Formula & Symmetry & Case & Functional & Result \\
\hline
Cs$_3$RbSr$_4$Sb$_4$ & I4mm, no. 107 & - & PET-OMAD-S (machine-learned potential) & formation energy -0.80 eV per atom \\
Sr$_5$BiAs$_2$ & Fmmm, no. 69 & Ge$_\text{As}$, 1 in 8 & r²SCAN & density of states within about 0.4 eV of the Fermi level 0.299 states/eV per atom \\